First-principles data

SG4 run on tetragonal ordered InAs0.25Sb0.75 in I-42m, No. 121, neutral antisite In on the As sublattice (InAs), 32-atom host supercell, chemical potentials taken from the elemental phases (remark: doubtful: the k-mesh, or the interpolation on it, may be too coarse) finished: energy of formation = 1.2 eV
MACE-MPA-0 (machine-learned potential) run on La2Ta2O5Se2 in I4/mmm finished: elastic stiffness constant C44 = 19.57 GPa, polycrystalline Poisson's ratio ν (Hill average) = 0.288, aggregate compressional wave velocity VP = 4.187 km/s, aggregate shear-wave velocity VS = 2.283 km/s, Debye temperature derived from elastic moduli = 290.6 K
r2SCAN meta-GGA run on tetragonal V5Se4 (1 0 1) surface in I4/m, No. 87, 12.3 Å thick film (remark: doubtful: the cells may differ in a second way, such as a distortion that only some of them made, so their differences needn't come from the stated change) finished: density of states within about 0.2 eV of the Fermi energy = 0.610 states/eV per atom
DFT (PBEsol) run on In2Sn5 in Immm, (100) surface, 6.7 Å film finished: work function Φ = 4.1 eV